First-principles data

Calculations on a vacancy of O next to a vacancy of O in θ-Al2O3 (space group C2/m) (charge -1, spin 1/2, on the O site with 3 Al at a mean 1.83 Å and the O site with 3 Al at a mean 1.79 Å, about C1 symmetry, nucleus: Al with 3 O at 1.80 to 1.91 Å, 2.97 Å from the atom with the most spin) with DD-PBE0 on HSE06 geometries (remark: the isotropic part lacks core polarization) yield an a_iso(²⁷Al) of 169 MHz and a b(²⁷Al) = (A∥ − A_iso)/2 of 10.8 MHz. With DD-PBE0 on HSE06 geometries, we obtain for the scandium–yttrium complex (Sc_Al–Y_Al) in Al1 N1 (charge -1, spin 1/2, about C1 symmetry, nucleus: Al with 4 N at 1.87 to 1.90 Å, 5.31 Å from the atom with the most spin) (remark: the isotropic part lacks core polarization) an a_iso(²⁷Al) of 24.3 MHz and a b(²⁷Al) = (A∥ − A_iso)/2 of 1.09 MHz.